wurtzite gallium mononitride (space group P63mc, No. 186) by r²SCAN+rVV10 => maximum thickness-extensional electromechanical coupling k_t² 1.7 %, piezoelectric charge coefficient d33 along the direction of its maximum 2.7 pC/N, largest e33 over all crystal orientations 0.81 C m⁻², largest thin-film transverse piezoelectric coefficient e31,f 0.65 C m⁻², highest longitudinal piezoelectric g constant 28.2 mV m/N, maximum energy harvesting figure of merit e31,f²/ε 4.5 GPa
KBaGdMo3O12 (space group C2, No. 5) by r²SCAN+U, with HSE06's ε∞ => maximum thickness-extensional electromechanical coupling k_t² 0.0 %, highest longitudinal piezoelectric g constant 12.7 mV m/N, maximum energy harvesting figure of merit e31,f²/ε 0.1 GPa, maximum thickness-shear mode (TSM) coupling k² 0.1 %
lead nickel vanadate (PbNi2V2O8) (space group I41cd, No. 110) by r²SCAN+U, with HSE06's ε∞ => maximum thickness-extensional electromechanical coupling k_t² 2.6 %, highest longitudinal piezoelectric g constant 33.5 mV m/N, maximum energy harvesting figure of merit e31,f²/ε 1.5 GPa, maximum thickness-shear mode (TSM) coupling k² 2.2 %
Mg3ZnTe4 (space group P-43m) by r²SCAN+rVV10 => maximum thickness-extensional electromechanical coupling k_t² 0.3 %, piezoelectric charge coefficient d33 along the direction of its maximum 2.9 pC/N, largest e33 over all crystal orientations 0.12 C m⁻², largest thin-film transverse piezoelectric coefficient e31,f 0.11 C m⁻², highest longitudinal piezoelectric g constant 40.1 mV m/N, maximum energy harvesting figure of merit e31,f²/ε 0.2 GPa
Mg2VN3 (magnesium vanadium nitride) (space group Cmc21, No. 36) by r2SCAN => maximum thickness-extensional electromechanical coupling k_t² 14.6 %, piezoelectric charge coefficient d33 along the direction of its maximum 33.2 pC/N, largest e33 over all crystal orientations 1.72 C m⁻², largest thin-film transverse piezoelectric coefficient e31,f 2.05 C m⁻², highest longitudinal piezoelectric g constant 167.1 mV m/N, maximum energy harvesting figure of merit e31,f²/ε 28.1 GPa
CuZn2GaS4 (space group I-42m) by r2SCAN => maximum thickness-extensional electromechanical coupling k_t² 0.1 %, piezoelectric charge coefficient d33 along the direction of its maximum 1.3 pC/N, largest e33 over all crystal orientations 0.13 C m⁻², largest thin-film transverse piezoelectric coefficient e31,f 0.12 C m⁻², highest longitudinal piezoelectric g constant 16.1 mV m/N, maximum energy harvesting figure of merit e31,f²/ε 0.2 GPa
Ca3ZnTe4 (calcium zinc telluride) (space group P-43m, No. 215) by r²SCAN+rVV10 => maximum thickness-extensional electromechanical coupling k_t² 2.2 %, piezoelectric charge coefficient d33 along the direction of its maximum 17.3 pC/N, largest e33 over all crystal orientations 0.25 C m⁻², largest thin-film transverse piezoelectric coefficient e31,f 0.29 C m⁻², highest longitudinal piezoelectric g constant 243.6 mV m/N, maximum energy harvesting figure of merit e31,f²/ε 1.2 GPa
ordered Mg0.125Zn0.875O (space group Cm, No. 8) by r2SCAN => maximum thickness-extensional electromechanical coupling k_t² 9.2 %, piezoelectric charge coefficient d33 along the direction of its maximum 12.6 pC/N, largest e33 over all crystal orientations 1.32 C m⁻², largest thin-film transverse piezoelectric coefficient e31,f 1.34 C m⁻², highest longitudinal piezoelectric g constant 120.0 mV m/N, maximum energy harvesting figure of merit e31,f²/ε 20.3 GPa
magnesium monosulfide (MgS) (space group F-43m, No. 216) by r²SCAN+rVV10 => maximum thickness-extensional electromechanical coupling k_t² 2.5 %, piezoelectric charge coefficient d33 along the direction of its maximum 6.0 pC/N, largest e33 over all crystal orientations 0.38 C m⁻², largest thin-film transverse piezoelectric coefficient e31,f 0.34 C m⁻², highest longitudinal piezoelectric g constant 102.9 mV m/N, maximum energy harvesting figure of merit e31,f²/ε 2.0 GPa
V3MoO6 (space group R3) by r²SCAN+U, with HSE06's ε∞ => maximum thickness-extensional electromechanical coupling k_t² 0.7 %, highest longitudinal piezoelectric g constant 15.4 mV m/N, maximum energy harvesting figure of merit e31,f²/ε 10.7 GPa, maximum thickness-shear mode (TSM) coupling k² 3.9 %
LaGeBO5 (space group P31) by r2SCAN => maximum thickness-extensional electromechanical coupling k_t² 0.3 %, piezoelectric charge coefficient d33 along the direction of its maximum 2.2 pC/N, largest e33 over all crystal orientations 0.27 C m⁻², largest thin-film transverse piezoelectric coefficient e31,f 0.41 C m⁻², highest longitudinal piezoelectric g constant 21.6 mV m/N, maximum energy harvesting figure of merit e31,f²/ε 1.7 GPa
Ga3SiCN3 (space group Pm, No. 6) by r2SCAN => maximum thickness-extensional electromechanical coupling k_t² 1.1 %, piezoelectric charge coefficient d33 along the direction of its maximum 1.9 pC/N, largest e33 over all crystal orientations 0.70 C m⁻², largest thin-film transverse piezoelectric coefficient e31,f 0.48 C m⁻², highest longitudinal piezoelectric g constant 19.8 mV m/N, maximum energy harvesting figure of merit e31,f²/ε 2.6 GPa